{"formula": "complex of one oxygen vacancy and 2 hydrogen atoms near the a-Al2O3/a-SiO2 interface", "case": "d_int = 0.5 Å (in a-SiO2, from interface #1)", "xc": "hybrid DFT (HSE06)", "remark": "one site in one model; the passivant doesn't stay bonded at the defect; this method missed its lab check", "isotropic Si-29 hyperfine coupling of the atom with the most spin (charge state +1) [MHz]": -705.2}
{"formula": "extra Si atom at an interstitial site near the SiO2/Si3N4 interface", "case": "2.3 Å inward from interface 1 in amorphous Si3N4, bonded to 2 N at q = +2 and to 1 N + 3 Si at q = -2", "xc": "hybrid DFT (HSE06)", "remark": "one site in one model; this method missed its lab check", "isotropic Si-29 hyperfine coupling of the atom with the most spin (charge state -1) [MHz]": -323.3}